ordered PbSe$_{0.25}$Te$_{0.75}$ (P$\bar{1}$, triclinic) by mBJ (remark: doubtful) → hole mass (harmonic mean over directions) 0.148 m_e
CdCaC$_4$N$_4$S$_4$ (C2, monoclinic) by GGA-PBEsol (remark: doubtful) → hole mass (harmonic mean over directions) 4.116 m_e